Crystal & Functional & Result \\
\hline
1L-MgAl$_2$S$_4$/1L-Mo$_{0.5}$W$_{0.5}$S$_2$ & r²SCAN+rVV10 with HSE06 band edges & conduction band discontinuity ΔE$_c$ (positive if higher in MgAl$_2$S$_4$) 1.059 eV \\
P-6m2 WN(10-10) on Fm-3m SrF2(111) & r²SCAN+rVV10 & minimum distance across the interface d$_{min}$ 2.11 angstrom; interfacial dipole shift 1.36 eV \\